Simulation summary

[DFT (PBE)] Sn2PbS2Se in Cmcm, no. 63: ΔE_f = -0.46 eV atom⁻¹
[SevenNet-l3i5 (machine-learned potential)] TaNb3S8, sheet: mean in-plane stiffness (2D Young's modulus) = 72.68 N/m
[PBE+D3(BJ)] Bi2BrI5 in Cm, no. 8, sheet, 1L nanosheet: cleaving energy = 0.19 J/m^2
[LAK] spinel MgAl2S4, neutral aluminum on the magnesium site, 28-site supercell, all Δμ = 0 relative to the elemental phases (remark: doubtful: it includes the strain energy of another functional's geometry): formation energy = 2.44 eV
[vdW-DF-cx] (010)-oriented VNbS4 surface in Cmmm, no. 65, slab thickness = 12.4 Å: electronic DOS in a window of about ±0.2 eV centered on the Fermi energy = 0.671 states/eV per atom
[PBEsol+D3(BJ)] In4AlAs5 in Cm, no. 8, neutral arsenic vacancy defect (site 3 of 5), 30-site supercell, all Δμ = 0 relative to the elemental phases (remark: doubtful: it includes the strain energy of another functional's geometry): formation energy = 2.46 eV
[DFT-LDA] (001)-oriented face-centered cubic Ag surface, slab thickness = 10.1 Å: electronic DOS in a window of about ±0.2 eV centered on the Fermi energy = 0.260 states/eV per atom
[DFT (PBEsol)] WSi2, (001) film, ~8 Å thick, outermost Si replaced by Ge: electronic DOS in a window of about ±0.2 eV centered on the Fermi energy = 0.583 states/eV per atom
[DFT (PBEsol)] CrSiTe3, iron substitutional on chromium in a sheet, 1 of 6 replaced: net spin magnetisation per cell = 16 μB, maximum atom-resolved spin moment = 2.988 μB
[hybrid DFT (HSE06)] C, substitutional oxygen impurity in a sheet, 1 of 32 replaced: VBM depth below vacuum = 4.29 eV
[DFT (PBE)] (11-20)-oriented Al2PAs surface in R3m, no. 160, slab thickness = 6.0 Å: VBM depth below vacuum = 5.44 eV
[MACE-MPA-0 (machine-learned potential)] Re2C in P63/mmc, Mn substituting for Re, 1 in 16: substitutional energy = 0.27 eV
[vdW-DF-C09] TaWS2Se2 in P-6m2, no. 187, neutral selenium vacancy defect, supercell of 24 atoms (remark: doubtful): electronic DOS in a window of about ±0.4 eV centered on the Fermi energy = 0.324 states/eV per atom
[DFT (PBEsol)] InAl3AsPSb2 in Cm, no. 8: ΔE_f = -0.22 eV atom⁻¹
[DFT (PBE)] (10-10)-oriented Mo3CrN4 surface in P-3m1, no. 164, slab thickness = 4.9 Å (remark: doubtful): surface energy per unit area = 1.46 J/m^2
[r²SCAN+D3(BJ)] MgZnTe2 in R3m, no. 160, neutral zinc vacancy defect (site 1 of 2), supercell of 32 atoms (remark: doubtful: the moment doesn't fit the electron count, so bands are partly filled on this k-mesh): net spin magnetisation per cell = 1.889 μB, maximum atom-resolved spin moment = 0.213 μB
[DFT (PBEsol)] InGa3AlBP6 in P1, no. 1: cell volume per atom = 19.2 Å³/atom
[DFT (PBE)] (110)-oriented PbGe surface in F-43m, no. 216, slab thickness = 6.8 Å: mean NN distance = 2.801 Å, height difference between the highest and lowest nuclei in the film = 5.299 Å, minimum atomic pair distance r_min = 2.793 Å
[SevenNet-0+D3(BJ) (machine-learned potential)] SrCaTi2O6 in Fm-3m, no. 225: cell volume per atom = 11.8 Å³/atom
[DFT (PBEsol)] Ga2AsSb in R3m, Si substituting for Ga (next to 3 As and 1 Sb), 25% Si: a = 4.230 Å, cell length c = 39.42 Å, mean distance between the dopant and its 4 nearest neighbours = 2.510 Å, atomic volume change ΔΩ/Ω_0 = -0.599 %
[PET-MAD-S 1.6 (machine-learned potential)] HfSn2TeSe5, sheet: ΔE_f = -0.68 eV atom⁻¹
[DFT (PBEsol)] Mg3ZnO4 in Pm-3m, no. 221: ω_max(Γ) of the simulation cell = 516.6 cm-1, excess enthalpy over a mechanical mixture of Fm-3m MgO and Fm-3m ZnO = -6.070 meV/atom
[SevenNet-l3i5 (machine-learned potential)] Ti2CdPb in Pmmm, In substituting for Cd, 1 in 8: substitutional energy = -0.34 eV
[MACE-MPA-0+D3(BJ) (machine-learned potential)] SnGeSi2O8 in P1, no. 1: ΔE_f = -2.33 eV atom⁻¹